revPBE gives ScGa<sub>2</sub>AlN<sub>4</sub> (Pm) (uniaxially strained by -2% along [010]) a calculated direct gap E<sub>g</sub>,dir of 2.681 eV.

PBEsol gives wurtzite CdSe (P6<sub>3</sub>mc) (+0.8% isotropic strain within the (11-20) plane) a strain perpendicular to the (11-20) plane of -0.886 %.